[r2SCAN] ZnRh₃Cr₂ (space group Pmmm, No. 47): cell volume per atom = 13.5 Å³ per atom
[r2SCAN] TiTa3Ir4 (space group P4/mmm): volume-normalized absorption cross section of a small nanosphere in water (400–700 nm) = 8.0 μm²/μm³, volume-normalized absorption cross section of a small nanosphere in water (700–1350 nm) = 7.3 μm²/μm³
[r2SCAN] Sm2InGe2 (space group P4/mbm): number of electrons in occupied 4s states per Ge atom = 1.3, centroid of the occupied Ge 4s PDOS (EF = 0) = -8.79 eV, number of electrons in occupied 4p states per Ge atom = 2.9, centroid of the occupied Ge 4p PDOS (EF = 0) = -2.86 eV
[r2SCAN] Ca2InGaF8 (space group P2/m): me* (DOS) = 0.93 mₑ, Nc at 300 K = 2.3e+19 cm^-3, energy separation to the next conduction band = 1.84 eV, mh* = 2.4 mₑ, mh* (DOS) = 5.0 mₑ, effective valence band density of states (300 K) = 2.8e+20 cm^-3